DFT results

IrSbS [P21/c] / DFT (PBEsol) / mean electron mass 0.62 m_e
C4H11NO2S [Pmn21], +3.38% shear strain between [100] and [001] / r2SCAN+D3(BJ) / mean electron mass 0.99 m_e
rhombohedral LaCaPS [No. 166] / DFT (PBEsol) / mean electron mass 1.69 m_e
monoclinic C₃₈H₂₂ [No. 14], pressure: 0.5 GPa / rVV10 (remark: doubtful: two programs disagree under rVV10) / mean electron mass 2.88 m_e